Simulation summary

Compound  Space group  Case  Method  Remark  net magnetization [μB/atom]  measured
RhCu  Pm-3m  -  DFT-PBEsol  -  0.43  -
CaSrRu2O6  Amm2, No. 38  -  SCAN  -  0.40  -
lanthanum gadolinium oxide (LaGdO3)  P3m1, No. 156  -1% biaxial strain parallel to (0001)  DFT-PBE  -  1.40  -
TiPt2SeTe5  P3m1, No. 156  -  PBE+D3(BJ)  -  0.05  -
FeNiB  Ima2, No. 46  [010] axis strained uniaxially by +2.4%  DFT-r2SCAN  -  0.90  -
FeCoZnSi  F-43m  at 9 GPa  SCAN  -  0.98  -
FeIr3Sn4  R3, No. 146  +2.4% biaxial strain parallel to (0001)  RPBE  not the ground state  0.22  -
manganese antimonide (MnSb)  P63/mmc, No. 194  -  DFT-PBE  -  1.49  saturation moment per atom 1.75 μB (NiAs type, extrapolated to 0 K)
FePO4  Cmcm  +2% biaxial strain in the (001) plane  DFT-PBEsol  -  0.80  -
Ba4Fe3F14  P-62m, No. 189  -  DFT-r2SCAN  -  0.19  -
MnNbAs2  P-3m1  -  DFT-PBE  -  0.75  -
Sr2MgReO6  Fm-3m, No. 225  -  HSEsol  -  0.10  -